{"formula": "NbNi2Te3", "sg": "P21/m, No. 11", "xc": "r²SCAN+rVV10", "states at Fermi level with spin-orbit coupling [per eV per atom]": 0.44}
{"formula": "Ba3Ca4Sn4", "sg": "Immm", "xc": "r²SCAN", "volume [Å³ per atom]": 37}
{"formula": "Cs3PtH5", "sg": "P4/mbm", "xc": "r²SCAN", "mean Bader charge (Cs) [e]": 0.79, "mean Bader charge (Pt) [e]": -0.22, "mean Bader charge (H) [e]": -0.43}
{"formula": "SrCaInN", "sg": "Cmcm, No. 63", "xc": "r²SCAN", "interband ε2 (0.5 eV)": 62, "interband ε2 (0.75 eV)": 11, "interband ε2 (1 eV)": 6.2, "interband ε2 (1.25 eV)": 5.1, "interband ε2 (1.5 eV)": 4.8, "interband ε2 (2 eV)": 10}
{"formula": "Ga2Po5", "sg": "I4/m", "xc": "r²SCAN+rVV10 shifted to the HSE06 gap", "refractive index at 589 nm (across c)": 6.09, "refractive index at 589 nm (along c)": 4.65}
{"formula": "BaSn5Te7", "sg": "Cmcm, No. 63", "xc": "r²SCAN+rVV10", "volume [Å³ per atom]": 33}
{"formula": "SnIrSe4", "sg": "C2/m, No. 12", "xc": "r²SCAN+rVV10", "mean Bader charge (Sn) [e]": 1.25, "mean Bader charge (Ir) [e]": 0.29, "mean Bader charge (Se) [e]": -0.38}
{"formula": "Y4Ni3Ir", "sg": "Pmm2, No. 25", "xc": "r²SCAN", "interband ε2 (0.5 eV)": 28, "interband ε2 (0.75 eV)": 22, "interband ε2 (1 eV)": 31, "interband ε2 (1.25 eV)": 33, "interband ε2 (1.5 eV)": 30, "interband ε2 (2 eV)": 22}
{"formula": "SrSn4", "sg": "Cmcm, No. 63", "xc": "r²SCAN", "colour CIELAB (L*)": 89, "colour CIELAB (a*)": 0.00, "colour CIELAB (b*)": 3, "colour CIELAB (C*)": 3}
{"formula": "GaSCl", "sg": "Pmn21, No. 31", "xc": "r²SCAN+rVV10", "hole mass (along a) [m_e]": 0.88, "hole mass (along c) [m_e]": 2.9, "hole mass (along b) [m_e]": 20}
{"formula": "ScMn2Ni9", "sg": "P4/mmm, No. 123", "xc": "r²SCAN", "mean Bader charge (Sc) [e]": 1.50, "mean Bader charge (Mn) [e]": 0.68, "mean Bader charge (Ni) [e]": -0.32}
{"formula": "Sr2Au3Ga5", "sg": "Ibam", "xc": "r²SCAN", "interband ε2 (0.5 eV)": 96, "interband ε2 (0.75 eV)": 40, "interband ε2 (1 eV)": 31, "interband ε2 (1.25 eV)": 27, "interband ε2 (1.5 eV)": 24, "interband ε2 (2 eV)": 18}
{"formula": "Ba6Rh5O15", "sg": "R32", "xc": "r²SCAN", "nearest neighbours (Rh–O) [Å]": 1.99, "nearest neighbours (Ba–O) [Å]": 2.61}
{"formula": "GeS2", "sg": "Ibam, No. 72", "xc": "r²SCAN+rVV10", "elastic constant (C11) [GPa]": 13.1, "elastic constant (C12) [GPa]": 10.6, "elastic constant (C13) [GPa]": -0.5, "elastic constant (C22) [GPa]": 14.4, "elastic constant (C23) [GPa]": 5.6, "elastic constant (C33) [GPa]": 140}
{"formula": "ZnGaAlTe4", "sg": "I-4, No. 82", "xc": "r²SCAN+rVV10", "electron density of states mass [m_e]": 0.34, "effective density of conduction states at 300 K [per cm³]": 4.9e+18, "distance to the next conduction band [eV]": 0.89, "hole mass [m_e]": 0.53, "hole density of states mass [m_e]": 1.4, "effective density of valence states at 300 K [per cm³]": 4.1e+19}
{"formula": "LaEuTe2", "sg": "R-3m, No. 166", "xc": "r²SCAN+rVV10", "electrons per atom (filled shells, La 5d)": 2.1, "electrons per atom (filled shells, La 4f)": 0.2, "band centre from the Fermi level (filled shells, La 4f) [eV]": -2.35, "electrons per atom (filled shells, Eu 5d)": 1.6, "electrons per atom (filled shells, Eu 4f)": 6.9, "band centre from the Fermi level (filled shells, Eu 4f) [eV]": -0.67}
{"formula": "(C4H4N2)(C6H2O2F4)", "sg": "P-1", "xc": "HSE", "computed band gap [eV]": 2.9}
{"formula": "CaAu4Ge2", "sg": "C2/m, No. 12", "xc": "r²SCAN", "elastic constant (C11) [GPa]": 121, "elastic constant (C12) [GPa]": 86.4, "elastic constant (C13) [GPa]": 78.7, "elastic constant (C22) [GPa]": 113, "elastic constant (C23) [GPa]": 57.9, "elastic constant (C33) [GPa]": 112}
{"formula": "KGdBeS3", "sg": "Cmcm, No. 63", "xc": "r²SCAN", "volume [Å³ per atom]": 24}
{"formula": "Co3InSn5", "sg": "C2/m, No. 12", "xc": "r²SCAN", "sizes of spin moments (with spin-orbit coupling, Co) [μB]": 0.85, "net spin moment (with spin-orbit coupling) [μB per formula unit]": 2.04}
{"formula": "KIn4", "sg": "I4/mmm", "xc": "r²SCAN", "width of hyperbolic range [eV]": 0.00, "mean interband ε2 from 800 to 2500 nm": 21}
{"formula": "Au3Ge2Sb2", "sg": "C2/m, No. 12", "xc": "r²SCAN", "electrons per atom (filled shells, Au 5d)": 9.6, "band centre from the Fermi level (filled shells, Au 5d) [eV]": -5.15, "electrons per atom (filled shells, Ge 4s)": 1.6, "band centre from the Fermi level (filled shells, Ge 4s) [eV]": -8.60, "electrons per atom (filled shells, Ge 4p)": 2.7, "band centre from the Fermi level (filled shells, Ge 4p) [eV]": -3.73}
{"formula": "Ti2NbGa", "sg": "P4/mmm, No. 123", "xc": "r²SCAN", "permittivity at 633 nm (ε1)": 2.2, "permittivity at 633 nm (ε2)": 21}
{"formula": "MnPt3", "sg": "I4/mmm, No. 139", "xc": "r²SCAN+SOC", "magnetic anisotropy constant [MJ/m³]": 5.98, "magnetic anisotropy energy [meV per magnetic atom]": 2.2}